{"compound": "KLi₂As", "space_group": "R3m, no. 160", "method": "PET-OMat-S+D3(BJ) (machine-learned potential)", "Hill-averaged shear modulus G_H [GPa]": 12.09, "Hill-averaged Young's modulus [GPa]": 30.45, "C11 [GPa]": 71.75, "C12 [GPa]": 6.92, "C13 [GPa]": -0.72, "C33 [GPa]": 43.05}
{"compound": "MgZrO₃", "space_group": "R3̄c, no. 167", "method": "DFT-PBEsol", "Hill-averaged shear modulus G_H [GPa]": 83.21, "Hill-averaged Young's modulus [GPa]": 216.5, "C11 [GPa]": 337.0, "C12 [GPa]": 167.8, "C13 [GPa]": 112.7, "C33 [GPa]": 225.2}
{"compound": "In₄P₂NSb", "space_group": "P3m1, no. 156", "method": "PET-OMat-S (machine-learned potential)", "Hill-averaged shear modulus G_H [GPa]": 21.26, "Hill-averaged Young's modulus [GPa]": 56.36, "C11 [GPa]": 77.06, "C12 [GPa]": 38.90, "C13 [GPa]": 36.98, "C33 [GPa]": 108.9}
{"compound": "Al₄NAs₂Sb", "space_group": "I4̄, no. 82", "method": "DFT (LDA)", "Hill-averaged shear modulus G_H [GPa]": 46.28, "Hill-averaged Young's modulus [GPa]": 117.9, "C11 [GPa]": 130.6, "C12 [GPa]": 64.73, "C13 [GPa]": 67.14, "C33 [GPa]": 121.9}
{"compound": "gamma-MgH₂", "space_group": "Pbcn, no. 60", "system": "started as Pca21", "method": "DFT-PBEsol", "Hill-averaged shear modulus G_H [GPa]": 32.60, "Hill-averaged Young's modulus [GPa]": 80.03, "E − E_rutile [meV per atom]": -2.13, "Poisson's ratio (Hill)": 0.228, "polycrystalline longitudinal elastic wave velocity v_l [km/s]": 7.887}
{"compound": "Rb₂CuAuO₄", "space_group": "Amm2, no. 38", "method": "SevenNet-l3i5 (machine-learned potential)", "Hill-averaged shear modulus G_H [GPa]": 13.61, "Hill-averaged Young's modulus [GPa]": 35.72, "ω_max(Γ) of the simulation cell [cm^-1]": 581.1, "enthalpy of mixing ΔH_mix from the Cmcm end members RbCuO₂ and RbAuO₂ [meV per atom]": 3.111, "Poisson's ratio (Hill)": 0.312, "polycrystalline longitudinal elastic wave velocity v_l [km/s]": 3.237}
{"compound": "B₂AsP", "space_group": "P4̄m2, no. 115", "method": "DFT-PBEsol", "Hill-averaged shear modulus G_H [GPa]": 143.7, "Hill-averaged Young's modulus [GPa]": 329.4, "C11 [GPa]": 362.4, "C12 [GPa]": 26.07, "C13 [GPa]": 77.14}
{"compound": "ReWCr₁₀", "space_group": "C2/m, no. 12", "method": "PET-OMat-S (machine-learned potential)", "Hill-averaged shear modulus G_H [GPa]": 122.4, "Hill-averaged Young's modulus [GPa]": 311.3, "ω_max(Γ) of the simulation cell [cm^-1]": 325.1, "enthalpy of mixing ΔH_mix from the Cmmm end members WCr₅ and ReCr₅ [meV per atom]": -2.689, "Poisson's ratio (Hill)": 0.272, "polycrystalline longitudinal elastic wave velocity v_l [km/s]": 6.255}
{"compound": "MgZrPdCu", "space_group": "F4̄3m, no. 216", "method": "PET-OMat-S (machine-learned potential)", "Hill-averaged shear modulus G_H [GPa]": 32.68, "Hill-averaged Young's modulus [GPa]": 89.12, "C11 [GPa]": 137.2, "C12 [GPa]": 94.48, "C44 [GPa]": 43.47, "Poisson's ratio (Hill)": 0.363}
{"compound": "Sr₂Fe₂OS₂Cl₂", "space_group": "I4/mmm, no. 139", "method": "hybrid DFT (HSE06)", "Hill-averaged shear modulus G_H [GPa]": 28.00, "Hill-averaged Young's modulus [GPa]": 73.15, "C11 [GPa]": 106.4, "C12 [GPa]": 82.68, "C13 [GPa]": 29.34, "C33 [GPa]": 90.42}
{"compound": "KSeAsS", "space_group": "Cc, no. 9", "method": "PBE0", "Hill-averaged shear modulus G_H [GPa]": 3.86, "Hill-averaged Young's modulus [GPa]": 10.35, "Poisson's ratio (Hill)": 0.340, "polycrystalline longitudinal elastic wave velocity v_l [km/s]": 2.372, "isotropic aggregate V_S [km/s]": 1.169, "elastic-constant Debye temperature T_D [K]": 121.8}
{"compound": "Ta₃Nb", "space_group": "Cmcm, no. 63", "experiment": "Nb0.25Ta0.75 (alloy, Im-3m): Debye temperature = 260 K", "method": "PET-OMAD-S (machine-learned potential)", "Hill-averaged shear modulus G_H [GPa]": 23.00, "Hill-averaged Young's modulus [GPa]": 65.99, "Poisson's ratio (Hill)": 0.435, "polycrystalline longitudinal elastic wave velocity v_l [km/s]": 3.646, "isotropic aggregate V_S [km/s]": 1.240, "elastic-constant Debye temperature T_D [K]": 161.3}
{"compound": "Ag₂Cu₃", "space_group": "R3̄m, no. 166", "method": "MACE-MPA-0 (machine-learned potential)", "Hill-averaged shear modulus G_H [GPa]": 35.66, "Hill-averaged Young's modulus [GPa]": 94.13, "C11 [GPa]": 147.3, "C12 [GPa]": 68.05, "C13 [GPa]": 53.26, "C33 [GPa]": 141.6}
{"compound": "Be₂Cd₃Se₅", "space_group": "R3m, no. 160", "method": "MACE-MPA-0 (machine-learned potential)", "Hill-averaged shear modulus G_H [GPa]": 17.20, "Hill-averaged Young's modulus [GPa]": 46.54, "C11 [GPa]": 74.05, "C12 [GPa]": 39.50, "C13 [GPa]": 34.36, "C33 [GPa]": 115.5}
{"compound": "MgF2", "space_group": "Pa-3", "experiment": "MgF2 (P42/mnm): shear modulus = 53.9 GPa, Poisson's ratio = 0.269; MgF2 (rutile, P42/mnm): longitudinal speed of sound = 7.41 km/s (polycrystal, 298 K, ultrasonic pulse); MgF2 (tetragonal, P42/mnm): Young's modulus = 117 GPa (ceramic)", "method": "DFT-PBEsol", "Hill-averaged shear modulus G_H [GPa]": 59.62, "Hill-averaged Young's modulus [GPa]": 151.9, "E − E_rutile [meV per atom]": 54.12, "Poisson's ratio (Hill)": 0.274, "polycrystalline longitudinal elastic wave velocity v_l [km/s]": 7.465}
{"compound": "Al₃GaSe₈", "space_group": "P1, no. 1", "method": "PET-OMat-S+D3(BJ) (machine-learned potential)", "Hill-averaged shear modulus G_H [GPa]": 13.29, "Hill-averaged Young's modulus [GPa]": 33.34, "ω_max(Γ) of the simulation cell [cm^-1]": 433.6, "enthalpy of mixing ΔH_mix from the P1̄ end members GaSe₂ and AlSe₂ [meV per atom]": 0.459, "Poisson's ratio (Hill)": 0.255}
{"compound": "Ga₅NPAs₃", "space_group": "Cm, no. 8", "method": "PET-OMat-S (machine-learned potential)", "Hill-averaged shear modulus G_H [GPa]": 47.16, "Hill-averaged Young's modulus [GPa]": 116.1, "Poisson's ratio (Hill)": 0.231, "empirical Vickers hardness estimate [GPa]": 7.121, "polycrystalline longitudinal elastic wave velocity v_l [km/s]": 5.156, "isotropic aggregate V_S [km/s]": 3.051}
{"compound": "Mg8Sn3Ge", "space_group": "Pm-3m", "method": "PET-OMAD-S (machine-learned potential)", "Hill-averaged shear modulus G_H [GPa]": 25.08, "Hill-averaged Young's modulus [GPa]": 62.22, "ω_max(Γ) of the simulation cell [cm^-1]": 274.6, "enthalpy of mixing ΔH_mix from the Fm3̄m end members Mg₂Ge and Mg₂Sn [meV per atom]": 9.967, "Poisson's ratio (Hill)": 0.240, "polycrystalline longitudinal elastic wave velocity v_l [km/s]": 4.566}
{"compound": "InAlPSb", "space_group": "Cm, no. 8", "method": "DFT-PBEsol", "Hill-averaged shear modulus G_H [GPa]": 30.26, "Hill-averaged Young's modulus [GPa]": 77.65, "Poisson's ratio (Hill)": 0.283, "empirical Vickers hardness estimate [GPa]": 4.569, "polycrystalline longitudinal elastic wave velocity v_l [km/s]": 4.695, "isotropic aggregate V_S [km/s]": 2.582}
{"compound": "PbSn₂ZnTe₄", "space_group": "C2/m, no. 12", "method": "PET-MAD-S 1.6 (machine-learned potential)", "Hill-averaged shear modulus G_H [GPa]": 12.29, "Hill-averaged Young's modulus [GPa]": 33.43, "Poisson's ratio (Hill)": 0.360, "polycrystalline longitudinal elastic wave velocity v_l [km/s]": 2.853, "isotropic aggregate V_S [km/s]": 1.334, "elastic-constant Debye temperature T_D [K]": 142.8}
{"compound": "Hg₂Zn₃Se₄Te", "space_group": "R3m, no. 160", "method": "BEEF-vdW", "Hill-averaged shear modulus G_H [GPa]": 14.80, "Hill-averaged Young's modulus [GPa]": 39.82, "C11 [GPa]": 66.70, "C12 [GPa]": 31.16, "C13 [GPa]": 27.71, "C33 [GPa]": 79.91}
{"compound": "MgTi₂W", "space_group": "P4/mmm, no. 123", "method": "SevenNet-0 (machine-learned potential)", "remark": "doubtful: it relaxed to a cell whose proportions differ from the given one's by over 8%", "Hill-averaged shear modulus G_H [GPa]": 22.42, "Hill-averaged Young's modulus [GPa]": 62.27, "C11 [GPa]": 142.8, "C12 [GPa]": 55.30, "C13 [GPa]": 84.07, "C33 [GPa]": 108.7}
{"compound": "W2MoPd", "space_group": "P4/mmm", "method": "PET-MAD-S 1.6 (machine-learned potential)", "Hill-averaged shear modulus G_H [GPa]": 78.72, "Hill-averaged Young's modulus [GPa]": 213.3, "C11 [GPa]": 324.9, "C12 [GPa]": 237.8, "C13 [GPa]": 187.2, "C33 [GPa]": 328.8}
{"compound": "BeCd₃Te₄", "space_group": "Cm, no. 8", "method": "DFT (r2SCAN)", "Hill-averaged shear modulus G_H [GPa]": 17.07, "Hill-averaged Young's modulus [GPa]": 45.22, "ω_max(Γ) of the simulation cell [cm^-1]": 398.8, "enthalpy of mixing ΔH_mix from the P63mc end members CdTe and BeTe [meV per atom]": 52.72, "Poisson's ratio (Hill)": 0.325, "polycrystalline longitudinal elastic wave velocity v_l [km/s]": 3.432}
{"compound": "Mg₄HgSSe₄", "space_group": "R3m, no. 160", "method": "PET-OMat-S (machine-learned potential)", "Hill-averaged shear modulus G_H [GPa]": 15.76, "Hill-averaged Young's modulus [GPa]": 42.42, "C11 [GPa]": 71.26, "C12 [GPa]": 35.14, "C13 [GPa]": 31.07, "C33 [GPa]": 74.86}
{"compound": "Pt3Ni2Cd", "space_group": "P4/mmm", "method": "DFT (r2SCAN)", "remark": "doubtful", "Hill-averaged shear modulus G_H [GPa]": 73.48, "Hill-averaged Young's modulus [GPa]": 196.7, "C11 [GPa]": 315.1, "C12 [GPa]": 123.6, "C13 [GPa]": 173.9, "C33 [GPa]": 252.0}
{"compound": "WMoRh₆", "space_group": "P6̄m2, no. 187", "method": "MACE-MPA-0 (machine-learned potential)", "Hill-averaged shear modulus G_H [GPa]": 149.8, "Hill-averaged Young's modulus [GPa]": 387.8, "C11 [GPa]": 551.4, "C12 [GPa]": 209.9, "C13 [GPa]": 197.2, "C33 [GPa]": 523.1}
{"compound": "Ca₂Ge₂Te₃Se", "space_group": "Pm, no. 6", "method": "PET-MAD-S 1.6 (machine-learned potential)", "Hill-averaged shear modulus G_H [GPa]": 27.21, "Hill-averaged Young's modulus [GPa]": 64.61, "ω_max(Γ) of the simulation cell [cm^-1]": 214.3, "enthalpy of mixing ΔH_mix from the R3̄m end members CaGeTe₂ and CaGeSe₂ [meV per atom]": 11.13, "Poisson's ratio (Hill)": 0.187, "polycrystalline longitudinal elastic wave velocity v_l [km/s]": 3.791}
{"compound": "Pt₃Pd₃Ag₃In₂Ga", "space_group": "Cmm2, no. 35", "method": "PET-MAD-S 1.6 (machine-learned potential)", "Hill-averaged shear modulus G_H [GPa]": 43.18, "Hill-averaged Young's modulus [GPa]": 116.7, "ω_max(Γ) of the simulation cell [cm^-1]": 195.6, "enthalpy of mixing ΔH_mix from the P4mm end members PtPdAgGa and PtPdAgIn [meV per atom]": 17.97, "Poisson's ratio (Hill)": 0.351, "polycrystalline longitudinal elastic wave velocity v_l [km/s]": 3.822}
{"compound": "LaAuTe", "space_group": "P4/nmm", "method": "PET-OMat-S (machine-learned potential)", "Hill-averaged shear modulus G_H [GPa]": 7.40, "Hill-averaged Young's modulus [GPa]": 21.24, "C11 [GPa]": 66.33, "C12 [GPa]": 54.62, "C13 [GPa]": 44.97, "C33 [GPa]": 73.34}
{"compound": "CdSnZn₂Te₄", "space_group": "I4̄, no. 82", "method": "PET-OMat-S (machine-learned potential)", "remark": "doubtful: the cell is unstable against strain in DFT", "Hill-averaged shear modulus G_H [GPa]": 6.67, "Hill-averaged Young's modulus [GPa]": 18.78, "C11 [GPa]": 46.91, "C12 [GPa]": 29.82, "C13 [GPa]": 28.74, "C33 [GPa]": 40.57}
{"compound": "MgCd₄ZnS₆", "space_group": "P3m1, no. 156", "method": "PET-MAD-S 1.6 (machine-learned potential)", "Hill-averaged shear modulus G_H [GPa]": 17.77, "Hill-averaged Young's modulus [GPa]": 48.62, "C11 [GPa]": 84.19, "C12 [GPa]": 50.71, "C13 [GPa]": 45.39, "C33 [GPa]": 102.6}